First-principles data

1. gas-phase reaction Mg(OEt)2 → MgH(OEt) + MeCHO: r2SCAN-D4//PBE0-D3(BJ) (remark: not checked against measurements) reaction enthalpy at 298 K 170.9 kJ/mol
2. gas-phase reaction Al(N(CH3)2)2(acac) → Al(N(CH3)2)2 + acac, acac: acetylacetonate: PBE0-D3(BJ) (remark: not checked against measurements) reaction enthalpy at 298 K 545.6 kJ/mol, reaction entropy at 298 K and 1 bar 219 J/(mol K)
3. gas-phase reaction NiF2 + NH3 → NiF(NH2) + HF: ωB97M(2)//PBE0-D3(BJ) (remark: not checked against measurements) reaction enthalpy at 298 K 29.2 kJ/mol
4. gas-phase reaction SnCl2 + NH3 → SnCl(NH2) + HCl: ωB97M-V//PBE0-D3(BJ) (remark: not checked against measurements) reaction enthalpy at 298 K 77.9 kJ/mol, ΔrG (298 K, 1 bar) 78 kJ/mol, ΔrG (500 K, 1 bar) 78 kJ/mol, ΔrG (700 K, 1 bar) 76 kJ/mol